Q: What does PBEsol+DMFT give for Pd2Ni2In2BiSb (space group Pm)?
A: The largest local d moment surviving at long times in the paramagnet is 0.085 Bohr magnetons, the maximum equal-time d-shell moment is 0.985 Bohr magnetons and the ratio of the quasiparticle effective mass to the band mass is 1.225.

Q: What does PBEsol+DMFT give for Al8Fe4La (space group No. 139) ((001)-plane biaxial strain: -2.25%, cell clamped out of plane)?
A: The largest local d moment surviving at long times in the paramagnet is 0.952 Bohr magnetons, the maximum equal-time d-shell moment is 1.903 Bohr magnetons and the ratio of the quasiparticle effective mass to the band mass is 2.458.

Q: What does PBEsol+DMFT give for LiMgPdSn-type CoCrFeGe ((001) plane strained biaxially by +1.6%)?
A: The largest local d moment surviving at long times in the paramagnet is 2.194 Bohr magnetons and the maximum equal-time d-shell moment is 2.781 Bohr magnetons.

Task: estimate the PBEsol+DMFT result for FeMn2Pb3 (space group No. 65) (using the Mn2FeSn3 cell parameters).
Answer: largest local d moment surviving at long times in the paramagnet 2.518 Bohr magnetons and maximum equal-time d-shell moment 2.928 Bohr magnetons

Q: What does PBEsol+DMFT give for Pt3Ru (space group No. 129)?
A: The largest local d moment surviving at long times in the paramagnet is 0.128 Bohr magnetons, the maximum equal-time d-shell moment is 1.603 Bohr magnetons and the ratio of the quasiparticle effective mass to the band mass is 1.044.

Q: What does PBEsol+DMFT give for FeCoPtPd (space group Pmmm) (on the lattice of FeCoPtNi)?
A: The largest local d moment surviving at long times in the paramagnet is 2.468 Bohr magnetons and the maximum equal-time d-shell moment is 2.725 Bohr magnetons.

Q: What does PBEsol+DMFT give for Al6Ga2Rh (space group No. 189)?
A: The largest local d moment surviving at long times in the paramagnet is 0.035 Bohr magnetons, the maximum equal-time d-shell moment is 1.079 Bohr magnetons and the ratio of the quasiparticle effective mass to the band mass is 1.006.

Task: estimate the PBEsol+DMFT result for Cu4Ti3 (space group No. 139) ((001) plane strained biaxially by -2.4%).
Answer: largest local d moment surviving at long times in the paramagnet 0.388 Bohr magnetons, maximum equal-time d-shell moment 1.702 Bohr magnetons and ratio of the quasiparticle effective mass to the band mass 1.311

Q: What does PBEsol+DMFT give for cubic perovskite F3NiTl ((110) plane strained biaxially by +1%)?
A: The largest local d moment surviving at long times in the paramagnet is 1.938 Bohr magnetons and the maximum equal-time d-shell moment is 1.954 Bohr magnetons.

Q: What does PBEsol+DMFT give for Fe2Pt5Zn (space group No. 139) (using the Fe2Ni5Zn cell parameters)?
A: The largest local d moment surviving at long times in the paramagnet is 0.951 Bohr magnetons, the maximum equal-time d-shell moment is 1.940 Bohr magnetons and the ratio of the quasiparticle effective mass to the band mass is 1.790.

Q: What does PBEsol+DMFT give for AsCrOSi (space group No. 51)?
A: The largest local d moment surviving at long times in the paramagnet is 2.752 Bohr magnetons and the maximum equal-time d-shell moment is 3.153 Bohr magnetons.

Task: estimate the PBEsol+DMFT result for NiPt (space group No. 38).
Answer: largest local d moment surviving at long times in the paramagnet 0.453 Bohr magnetons, maximum equal-time d-shell moment 1.066 Bohr magnetons and ratio of the quasiparticle effective mass to the band mass 1.791

Q: What does PBEsol+DMFT give for Ba3Nb2O9Ti (space group No. 164) (at 5 gigapascals)?
A: The largest local d moment surviving at long times in the paramagnet is 0.186 Bohr magnetons, the maximum equal-time d-shell moment is 1.458 Bohr magnetons and the ratio of the quasiparticle effective mass to the band mass is 1.226.

Q: What does PBEsol+DMFT give for F5O2Pd (space group No. 1)?
A: The largest local d moment surviving at long times in the paramagnet is 0.047 Bohr magnetons, the maximum equal-time d-shell moment is 1.023 Bohr magnetons and the ratio of the quasiparticle effective mass to the band mass is 1.004.

Task: estimate the PBEsol+DMFT result for Mo2Se2Te4V (space group No. 156) (using the HfMo2Se2Te4 cell parameters).
Answer: largest local d moment surviving at long times in the paramagnet 0.933 Bohr magnetons, maximum equal-time d-shell moment 2.023 Bohr magnetons and ratio of the quasiparticle effective mass to the band mass 1.732

Task: estimate the PBEsol+DMFT result for SiTi (space group No. 65) (ε_[001] = +1%, uniaxial).
Answer: largest local d moment surviving at long times in the paramagnet 0.078 Bohr magnetons, maximum equal-time d-shell moment 1.618 Bohr magnetons and ratio of the quasiparticle effective mass to the band mass 1.135

Task: estimate the PBEsol+DMFT result for Au2CoSn (space group No. 123).
Answer: largest local d moment surviving at long times in the paramagnet 1.572 Bohr magnetons and maximum equal-time d-shell moment 1.805 Bohr magnetons

Task: estimate the PBEsol+DMFT result for WFe3Ni4 (space group I4/mmm) (at 2 GPa).
Answer: largest local d moment surviving at long times in the paramagnet 2.052 Bohr magnetons and maximum equal-time d-shell moment 2.484 Bohr magnetons

Q: What does PBEsol+DMFT give for Co12Cu3Pd (space group No. 187)?
A: The largest local d moment surviving at long times in the paramagnet is 0.833 Bohr magnetons, the maximum equal-time d-shell moment is 1.624 Bohr magnetons and the ratio of the quasiparticle effective mass to the band mass is 2.179.

Q: What does PBEsol+DMFT give for Ir5NiSe8 (space group No. 216) (using the Co5NiSe8 cell parameters)?
A: The largest local d moment surviving at long times in the paramagnet is 0.054 Bohr magnetons, the maximum equal-time d-shell moment is 0.982 Bohr magnetons and the ratio of the quasiparticle effective mass to the band mass is 1.041.

Task: estimate the PBEsol+DMFT result for AgNi4Se8 (space group No. 216) (ε_[111] = +0.8%, uniaxial).
Answer: largest local d moment surviving at long times in the paramagnet 0.121 Bohr magnetons, maximum equal-time d-shell moment 1.099 Bohr magnetons and ratio of the quasiparticle effective mass to the band mass 1.150

Task: estimate the PBEsol+DMFT result for ordered TaW4.5Mo0.5 (space group No. 164) ((11-20) plane strained biaxially by +0.8%).
Answer: largest local d moment surviving at long times in the paramagnet 0.062 Bohr magnetons, maximum equal-time d-shell moment 1.712 Bohr magnetons and ratio of the quasiparticle effective mass to the band mass 1.006

Q: What does PBEsol+DMFT give for gupeiite (Fe3Si) (+2.4% [001] uniaxial strain, lateral dimensions fixed)?
A: The largest local d moment surviving at long times in the paramagnet is 2.318 Bohr magnetons and the maximum equal-time d-shell moment is 2.591 Bohr magnetons.

Q: What does PBEsol+DMFT give for Co2FeGa2Ir2Mn (space group No. 115)?
A: The largest local d moment surviving at long times in the paramagnet is 3.587 Bohr magnetons and the maximum equal-time d-shell moment is 3.751 Bohr magnetons.

Task: estimate the PBEsol+DMFT result for CoCuSrZn (space group No. 160).
Answer: largest local d moment surviving at long times in the paramagnet 0.588 Bohr magnetons, maximum equal-time d-shell moment 1.414 Bohr magnetons and ratio of the quasiparticle effective mass to the band mass 1.761

Task: estimate the PBEsol+DMFT result for MgTaCo2 (space group Fm-3m).
Answer: largest local d moment surviving at long times in the paramagnet 0.361 Bohr magnetons, maximum equal-time d-shell moment 1.427 Bohr magnetons and ratio of the quasiparticle effective mass to the band mass 1.643

Q: What does PBEsol+DMFT give for FeNi2Pt12 (space group No. 87)?
A: The largest local d moment surviving at long times in the paramagnet is 2.801 Bohr magnetons and the maximum equal-time d-shell moment is 2.965 Bohr magnetons.

Task: estimate the PBEsol+DMFT result for AsMnPd5 (space group No. 123) ((001) plane strained biaxially by -1%) (remark: not the ground state).
Answer: largest local d moment surviving at long times in the paramagnet 4.178 Bohr magnetons and maximum equal-time d-shell moment 4.247 Bohr magnetons

Task: estimate the PBEsol+DMFT result for Cu2FeNi9 (space group No. 123).
Answer: largest local d moment surviving at long times in the paramagnet 2.421 Bohr magnetons and maximum equal-time d-shell moment 2.677 Bohr magnetons

Q: What does PBEsol+DMFT give for AsCdCo2P (space group No. 107)?
A: The largest local d moment surviving at long times in the paramagnet is 0.218 Bohr magnetons, the maximum equal-time d-shell moment is 1.367 Bohr magnetons and the ratio of the quasiparticle effective mass to the band mass is 1.395.

Q: What does PBEsol+DMFT give for Ag2NiSiTe4 (space group No. 121)?
A: The largest local d moment surviving at long times in the paramagnet is 0.411 Bohr magnetons, the maximum equal-time d-shell moment is 1.018 Bohr magnetons and the ratio of the quasiparticle effective mass to the band mass is 1.587.

Q: What does PBEsol+DMFT give for CoIr7 (space group No. 139)?
A: The largest local d moment surviving at long times in the paramagnet is 0.660 Bohr magnetons, the maximum equal-time d-shell moment is 1.548 Bohr magnetons and the ratio of the quasiparticle effective mass to the band mass is 1.233.